First-principles data

formula, case, method, remark, result
the reaction Ti(CH3CH(CH3)O)4(NH2)* → Ti(CH3CH(CH3)O)3(NH2)* + CH3CH(CH3)O* on N/Ti-terminated TiN(100), -, harmonic transition-state theory on optB88-vdW//rev-vdW-DF2, the same calculation in rev-vdW-DF2 missed its lab check on barriers, "log10(k_f/s⁻¹) at 200 °C -0.2; log10(k_f/s⁻¹) at 300 °C 2.2; log10(k_f/s⁻¹) at 400 °C 3.9; common logarithm of the rate constant of the back reaction in s⁻¹ per site, at 300 °C and unit coverages 1.9"
dissociation of adsorbed cyclo[CH(SiH2)CHCHCHCH] into adsorbed Cp and adsorbed SiH2 on Ru/Si-terminated CsCl-type RuSi(110), -, harmonic transition-state theory on r2SCAN+rVV10//rev-vdW-DF2, the same calculation in rev-vdW-DF2 missed its lab check on barriers, "log10(k_f/s⁻¹) at 200 °C 5.1; log10(k_f/s⁻¹) at 300 °C 6.7; log10(k_f/s⁻¹) at 400 °C 7.9; common logarithm of the rate constant of the back reaction in s⁻¹ per site, at 300 °C and unit coverages 11.8"
the reaction CH3C(CH2)CH2* → CH3C(CH)CH2* + H* on Al/Ni-terminated NiAl(110), -, harmonic transition-state theory on r2SCAN+rVV10//rev-vdW-DF2, the same calculation in rev-vdW-DF2 missed its lab check on barriers, "log10(k_f/s⁻¹) at 200 °C 7.3; log10(k_f/s⁻¹) at 300 °C 8.1; log10(k_f/s⁻¹) at 400 °C 8.8; common logarithm of the rate constant of the back reaction in s⁻¹ per site, at 300 °C and unit coverages 6.0"
reaction CN* → C* + N* on Si/Ti-terminated C54-TiSi2(131) (axes a < b < c), -, harmonic transition-state theory on RPBE//rev-vdW-DF2, -, log10(k_f/s⁻¹) at 200 °C -1.6; log10(k_f/s⁻¹) at 300 °C 1.0; log10(k_f/s⁻¹) at 400 °C 2.9
CH3CH2I(ads) → C2H5(ads) + I(ads) on the Ir(111) surface, -, harmonic transition-state theory on optB88-vdW//rev-vdW-DF2, the same calculation in rev-vdW-DF2 missed its lab check on barriers; further bonds break past the saddle, "log10(k_f/s⁻¹) at 200 °C 11.2; log10(k_f/s⁻¹) at 300 °C 11.5; log10(k_f/s⁻¹) at 400 °C 11.7; common logarithm of the rate constant of the back reaction in s⁻¹ per site, at 300 °C and unit coverages 0.8; log₁₀ of the surface reaction probability per collision from the gas phase at 300 °C 0.0"
CH3NH* → CH3* + NH* on Mo(321), -, harmonic transition-state theory on r2SCAN+rVV10//rev-vdW-DF2, the same calculation in rev-vdW-DF2 missed its lab check on barriers, "log10(k_f/s⁻¹) at 200 °C -2.6; log10(k_f/s⁻¹) at 300 °C 0.2; log10(k_f/s⁻¹) at 400 °C 2.2; common logarithm of the rate constant of the back reaction in s⁻¹ per site, at 300 °C and unit coverages -10.7"
reaction Ru(Me-amd)* + H* → Ru* + HMe-amd* on Al-terminated RuAl(100), "HMe-amd: N,N'-dimethylacetamidine, Me-amd: N,N'-dimethylacetamidinate", harmonic transition-state theory on r2SCAN+rVV10//rev-vdW-DF2, "the same calculation in rev-vdW-DF2 missed its lab check on barriers; the saddle is only one stage's, and another may be higher; a lower path, on which other bonds change too, may exist; DFT didn't follow the whole path", "lg(k_f/s⁻¹) at 200 °C, site-normalised, unit coverages -1.5; lg(k_f/s⁻¹) at 300 °C, site-normalised, unit coverages 1.0; lg(k_f/s⁻¹) at 400 °C, site-normalised, unit coverages 2.7; common logarithm of the rate constant of the back reaction in s⁻¹ per site, at 300 °C and unit coverages 3.6"
the reaction CH2CHCH2* → CH2CHCH* + H* on Rh(111), -, harmonic transition-state theory on optB88-vdW//rev-vdW-DF2, the same calculation in rev-vdW-DF2 missed its lab check on barriers, "log10(k_f/s⁻¹) at 200 °C 6.9; log10(k_f/s⁻¹) at 300 °C 7.9; log10(k_f/s⁻¹) at 400 °C 8.6; common logarithm of the rate constant of the back reaction in s⁻¹ per site, at 300 °C and unit coverages 8.7"
CHCCHC(ads) → CCHCC(ads) + H(ads) on the Co(0001) surface, -, harmonic transition-state theory on rev-vdW-DF2, this method missed its lab check on barriers, "log10(k_f/s⁻¹) at 200 °C 2.4; log10(k_f/s⁻¹) at 300 °C 4.4; log10(k_f/s⁻¹) at 400 °C 5.8; common logarithm of the rate constant of the back reaction in s⁻¹ per site, at 300 °C and unit coverages 6.7"
SiH4* + Cl* -> SiH3* + HCl* on Cu (111), -, harmonic transition-state theory on RPBE//rev-vdW-DF2, -, "lg(k_f/s⁻¹) at 200 °C, site-normalised, unit coverages 4.9; lg(k_f/s⁻¹) at 300 °C, site-normalised, unit coverages 6.3; lg(k_f/s⁻¹) at 400 °C, site-normalised, unit coverages 7.3; common logarithm of the rate constant of the back reaction in s⁻¹ per site, at 300 °C and unit coverages 6.5"
the reaction AlH3F* + TiF3* → TiHF3* + AlH2F* on Al-terminated γ-TiAl(110), -, harmonic transition-state theory on r2SCAN+rVV10//rev-vdW-DF2, "the same calculation in rev-vdW-DF2 missed its lab check on barriers; a bond is so stretched that an adsorbate may be little more than its pieces; the energy of spin polarization is rev-vdW-DF2's; the barrier may be far too high, as the path may not begin at the reactant's lowest pose; the path may not begin at the reactant's pose; the slab's lower magnetic state isn't used", "lg(k_f/s⁻¹) at 200 °C, site-normalised, unit coverages 6.0; lg(k_f/s⁻¹) at 300 °C, site-normalised, unit coverages 7.1; lg(k_f/s⁻¹) at 400 °C, site-normalised, unit coverages 7.9"
reaction AlH(N(CH3)2)2* → Al(N(CH3)2)2* + H* on Al-terminated Al3Ta(110), -, harmonic transition-state theory on rev-vdW-DF2, this method missed its lab check on barriers; no saddle was found on the path, log10(k_f/s⁻¹) at 200 °C 5.9; log10(k_f/s⁻¹) at 300 °C 7.4; log10(k_f/s⁻¹) at 400 °C 8.4; log₁₀ of the surface reaction probability per collision from the gas phase at 300 °C 0.0
Si* + WCl5* → SiCl* + WCl4* on Si-terminated tetragonal WSi2(112), -, harmonic transition-state theory on rev-vdW-DF2, "this method missed its lab check on barriers; a lower path, on which other bonds change too, may exist; a reactant or product has no intact minimum", "lg(k_f/s⁻¹) at 200 °C, site-normalised, unit coverages 2.1; lg(k_f/s⁻¹) at 300 °C, site-normalised, unit coverages 4.0; lg(k_f/s⁻¹) at 400 °C, site-normalised, unit coverages 5.3"
NH2* + O* -> NH* + OH* on Ni (111), -, harmonic transition-state theory on r2SCAN+rVV10//rev-vdW-DF2, the same calculation in rev-vdW-DF2 missed its lab check on barriers, "lg(k_f/s⁻¹) at 200 °C, site-normalised, unit coverages 5.6; lg(k_f/s⁻¹) at 300 °C, site-normalised, unit coverages 6.9; lg(k_f/s⁻¹) at 400 °C, site-normalised, unit coverages 7.8; common logarithm of the rate constant of the back reaction in s⁻¹ per site, at 300 °C and unit coverages 4.2"
*SiH3N(C(CH3)(NCH3))(CH3) → *Me-amd + *SiH3 over Ru(10-15), "Me-amd: N,N'-dimethylacetamidinate", harmonic transition-state theory on RPBE//rev-vdW-DF2, it probably has a faster way to split; further bonds break past the saddle, "log10(k_f/s⁻¹) at 200 °C 5.0; log10(k_f/s⁻¹) at 300 °C 6.5; log10(k_f/s⁻¹) at 400 °C 7.5; common logarithm of the rate constant of the back reaction in s⁻¹ per site, at 300 °C and unit coverages -1.0; log₁₀ of the surface reaction probability per collision from the gas phase at 300 °C 0.0"
surface dissociation step SiClI* + * → SiI* + Cl* on Ni/Si-terminated NiSi(111), -, harmonic transition-state theory on r2SCAN+rVV10//rev-vdW-DF2, "the same calculation in rev-vdW-DF2 missed its lab check on barriers; the surface itself rearranges; a bond is so stretched that an adsorbate may be little more than its pieces; no saddle, as the path falls straight to the products; further bonds break past the saddle", log10(k_f/s⁻¹) at 200 °C 9.6; log10(k_f/s⁻¹) at 300 °C 10.0; log10(k_f/s⁻¹) at 400 °C 10.4
reaction Si2Cl6* → 2 SiCl3* on Ni-terminated δ-Ni2Si(100) (axes b < a < c), -, harmonic transition-state theory on r2SCAN+rVV10//rev-vdW-DF2, "the same calculation in rev-vdW-DF2 missed its lab check on barriers; only an estimate, as no saddle converged", "log10(k_f/s⁻¹) at 200 °C 8.5; log10(k_f/s⁻¹) at 300 °C 9.3; log10(k_f/s⁻¹) at 400 °C 9.8; common logarithm of the rate constant of the back reaction in s⁻¹ per site, at 300 °C and unit coverages -10.2; log₁₀ of the surface reaction probability per collision from the gas phase at 300 °C 0.0"
splitting of surface-bound SiCl2I2 into surface-bound SiClI2 and one chlorine adatom on the molybdenum/silicon-terminated (110) face of tetragonal MoSi2, -, harmonic transition-state theory on r2SCAN+rVV10//rev-vdW-DF2, the same calculation in rev-vdW-DF2 missed its lab check on barriers, "log10(k_f/s⁻¹) at 200 °C 9.2; log10(k_f/s⁻¹) at 300 °C 9.8; log10(k_f/s⁻¹) at 400 °C 10.2; common logarithm of the rate constant of the back reaction in s⁻¹ per site, at 300 °C and unit coverages 2.6; log₁₀ of the surface reaction probability per collision from the gas phase at 300 °C 0.0"
the reaction HCHO* → CH2* + O* on Si-terminated MnP-type RhSi(011) (axes b < a < c), -, harmonic transition-state theory on optB88-vdW//rev-vdW-DF2, the same calculation in rev-vdW-DF2 missed its lab check on barriers, "log10(k_f/s⁻¹) at 200 °C 1.6; log10(k_f/s⁻¹) at 300 °C 3.7; log10(k_f/s⁻¹) at 400 °C 5.1; common logarithm of the rate constant of the back reaction in s⁻¹ per site, at 300 °C and unit coverages 5.4; log₁₀ of the surface reaction probability per collision from the gas phase at 300 °C -0.4"
"loss of one F atom from adsorbed SiFCH3 to the surface, forming SiCH3* and F*, on Si-terminated TaSi2(10-12)", -, harmonic transition-state theory on RPBE//rev-vdW-DF2, the surface itself rearranges, "log10(k_f/s⁻¹) at 200 °C 7.9; log10(k_f/s⁻¹) at 300 °C 8.7; log10(k_f/s⁻¹) at 400 °C 9.3; common logarithm of the rate constant of the back reaction in s⁻¹ per site, at 300 °C and unit coverages 6.0"
Si(CH3)3* dissociation into Si(CH3)2* and CH3* on the Al-terminated θ-CuAl2(001) surface, -, harmonic transition-state theory on rev-vdW-DF2, this method missed its lab check on barriers, "log10(k_f/s⁻¹) at 200 °C 2.7; log10(k_f/s⁻¹) at 300 °C 4.5; log10(k_f/s⁻¹) at 400 °C 5.7; common logarithm of the rate constant of the back reaction in s⁻¹ per site, at 300 °C and unit coverages 3.1"
reaction RhCl(PF3)2* + AlCl2* → Rh(PF3)2* + AlCl3* on the Al/Rh-terminated RhAl(110) surface, -, harmonic transition-state theory on optB88-vdW//rev-vdW-DF2, the same calculation in rev-vdW-DF2 missed its lab check on barriers; a lower minimum lies just before the saddle, "lg(k_f/s⁻¹) at 200 °C, site-normalised, unit coverages 13.0; lg(k_f/s⁻¹) at 300 °C, site-normalised, unit coverages 13.0; lg(k_f/s⁻¹) at 400 °C, site-normalised, unit coverages 12.9"
the reaction cyclo[CH2CH2CH2CH2CH2CH2CHCH]* → cyclo[CH2CH2CH2CHCH2CH2CHCH]* + H* on Si-terminated PtSi(011) (axes b < a < c), -, harmonic transition-state theory on rev-vdW-DF2, this method missed its lab check on barriers, "log10(k_f/s⁻¹) at 200 °C -9.7; log10(k_f/s⁻¹) at 300 °C -5.8; log10(k_f/s⁻¹) at 400 °C -3.0; common logarithm of the rate constant of the back reaction in s⁻¹ per site, at 300 °C and unit coverages -7.9; log₁₀ of the surface reaction probability per collision from the gas phase at 300 °C -8.4"
"loss of one F atom from adsorbed SiF2I2 to the surface, forming SiFI2* and F*, on Si-terminated Mo3Si(110)", -, harmonic transition-state theory on optB88-vdW//rev-vdW-DF2, the same calculation in rev-vdW-DF2 missed its lab check on barriers, "log10(k_f/s⁻¹) at 200 °C -0.1; log10(k_f/s⁻¹) at 300 °C 2.2; log10(k_f/s⁻¹) at 400 °C 3.8; common logarithm of the rate constant of the back reaction in s⁻¹ per site, at 300 °C and unit coverages -1.1; log₁₀ of the surface reaction probability per collision from the gas phase at 300 °C -0.3"